When the restructured bare (0001) surface of β-Si₃N₄ following adsorption of 2.7 chlorine atoms per square nanometer (1.50 nm² cell) is calculated with r2SCAN+rVV10 (remark: a rebuilt layer, which a real surface needn't reach; from a provisional projection), the mean ICOHP of the intact Si–N back bonds before modification, for surface Si bonded to 1 Cl of the added atoms is -8.23 eV and the post-modification mean ICOHP of surviving back bonds to N at surface Si bonded to 1 added Cl is -7.76 eV.